DFT results

Q: What does PET-OMat-S (machine-learned potential) give for an orthorhombic Ag$_{3}$Sn(100) slab (4.9-Å-thick slab)?
A: The surface energy per unit area is 0.5 J m-2.

Task: estimate the r2SCAN+D3(BJ) result for W$_{2}$SeTe$_{3}$ in Pm.
Answer: lattice parameter along the a axis 6.252 angstrom, unit-cell parameter b 3.431 angstrom and lattice constant c 13.97 angstrom

Task: estimate the PBE+D3 result for a SbBN$_{2}$(11$\bar{2}$0) slab in R3m (8.6-Å-thick slab) (remark: doubtful: the cells may differ in a second way, such as a distortion that only some of them made, so their differences needn't come from the stated change).
Answer: EA 2.7 eV

Q: What does DFT-PBEsol give for bcc W?
A: The D(E) averaged from about 0.4 eV below to about 0.4 eV above E$_{F}$ is 0.484 states/eV per atom.

Q: What does DFT (r2SCAN) give for Ga$_{3}$Te$_{4}$ in Fd$\bar{3}$m?
A: The lattice parameter along the a axis is 11.73 angstrom.

Q: What does PBE+D3(BJ) give for the (100) surface of Ag3PS4 in Pmn21 (7.5 Å film) (remark: doubtful: it includes the strain energy of another functional's geometry)?
A: The surface energy per unit area is 0.5 J m-2.

Task: estimate the DFT-PBEsol result for NiAlF$_{5}$ in C2/m.
Answer: max. atomic spin moment m$_{s}$ 1.636 μ_B

Task: estimate the DFT-PBEsol result for Li$_{2}$NiIn in F$\bar{4}$3m.
Answer: lattice parameter along the a axis 6.120 angstrom